{"compound": "monoclinic hafnium dioxide", "system": "Pb dopant on a Hf site, charge -1, spin 1/2, about C1 symmetry, nucleus: O with 3 Hf at 2.12 to 2.19 Å and 1 Pb at 2.30 Å, 2.3 Å from the atom with the most spin", "method": "HSE06", "remark": "this charge is never the stable one", "p-orbital spin population in the atom's PAW sphere [electrons]": 0.084}
{"compound": "amorphous Ga-Zn oxide (Ga:Zn = 2:1)", "system": "Zn atom (neighbours O at 1.96, 1.98, 2.01 and 2.05 Å; nearest metal Ga at 2.71 Å; 6.53 Å from the defect) at an O vacancy holding one H (charge 0; as H on metal; the missing O was bonded to 2 Ga and 1 Zn; nearest metals Ga at 1.6 Å, Zn at 1.8 Å, Ga at 3.0 Å, Zn at 3.3 Å and Ga at 3.4 Å)", "method": "HSE06 on r2SCAN geometries", "remark": "a learned potential made the glass; this form is never the stable one in HSE06", "atomic s spin population ρ_s in the PAW sphere [electrons]": 0.001, "p-orbital spin population in the atom's PAW sphere [electrons]": 0.000, "d-projected spin population within the atomic PAW sphere [electrons]": 0.001}
{"compound": "baddeleyite (zirconium oxide)", "system": "Hf dopant on a Zr site paired with an Al dopant on a Zr site, charge 0, spin 1/2, about C1 symmetry, nucleus: O with 1 Al at 1.85 Å and 2 Zr at 2.04 to 2.16 Å, 2.68 Å from the atom with the most spin", "method": "r2SCAN on HSE06 geometries", "remark": "a lower, rearranged state exists", "e²qQ/h for ¹⁷O [MHz]": -0.78, "integrated spin magnetization in the atom's Voronoi volume [electrons]": 0.047}
{"compound": "amorphous In-Ga oxide (In:Ga = 1:2)", "system": "Ga atom (bonded to 5 O; to 4 O without the defect; 2.35 Å from the defect) at interstitial H (charge -1; as a hydroxyl; nearest metals Ga at 2.4 Å, Ga at 2.6 Å, In at 2.7 Å, Ga at 2.9 Å and In at 2.9 Å)", "method": "HSE06 on r2SCAN geometries", "remark": "such values missed their lab check; a learned potential made the glass; metals trap two of the electrons, and in HSE06 such forms are almost never as stable as charge +1; includes a lasting rearrangement of the glass", "gallium-71 quadrupolar coupling C_Q [MHz]": 19.4}
{"compound": "gaseous SnH3Cl", "method": "ωB97X-D3(BJ)", "μ_tot [D]": 2.55}
{"compound": "Al2O3-on-GaN heterostructure with (0001) substrate orientation", "system": "O atom (bonded to 4 Ga at 1.97 to 2.14 Å; 0.2 Å from the defect's centre; 1.6 Å into the GaN from the interface at the Ga face (0001) of GaN) at an N vacancy (charge +3; 1.5 Å into the GaN from the interface at the Ga face (0001) of GaN) in a stack", "method": "HSE06 ΔSCF", "remark": "atoms' shifts narrowly missed their lab check; one small model of the interface; the glass has partly ordered; includes a wider rearrangement of the stack; atoms move off their sites; includes this model's interface dipole", "O 1s core-electron binding energy shift (ΔCEBE), zeroed at the interior average of the amorphous Al2O3 film without the defect [eV]": 1.07}
{"compound": "amorphous In-Zn mixed oxide with a molar In-to-Zn ratio of 2:1", "system": "metal atom (of those within 4 Å) whose 1s level changes most at an O vacancy (charge +2)", "method": "HSE06 ΔSCF on r2SCAN geometries", "remark": "not checked against measurements; a learned potential made the glass; some sites aren't minima in HSE06; some sites include a lasting rearrangement of the glass", "1σ scatter in ΔE_B(In 3d) over 24 sites where the atom is In [eV]": 0.23}
{"compound": "isolated slab with 5 metal-atom layers built from bulk P21/c Hf0.5Zr0.5O2 in the (-111) orientation", "system": "alternating Hf and Zr planes, -3% biaxial strain, clean surfaces", "method": "r2SCAN on r2SCAN+rVV10 geometries", "remark": "not checked against measurements", "absolute vacuum-level difference between the two surfaces [eV]": 0.12}